Crystal & Case & Functional & Remark & C_Q(¹⁷O) [MHz] & Asymmetry parameter η of the electric field gradient tensor \\
\hline
a-InGaZnO4 (cooling rate 3 K/ps) & O atom (neighbours Ga at 1.83 Å (which has 4 O), In at 2.15 Å (3 O), In at 2.21 Å (6 O); 3.85 Å from the defect) at an O vacancy holding one H (charge -1; as H on metal; the missing O was bonded to 1 Ga and 3 Zn; nearest metals Zn at 2.0 Å, Ga at 2.0 Å, In at 2.1 Å, Zn at 2.8 Å and Ga at 2.9 Å) & LAK on r2SCAN geometries & such values missed their lab check; a learned potential made the glass; metals trap two of the electrons, and in HSE06 such forms are almost never as stable as charge +1 & 5.86 & 0.47 \\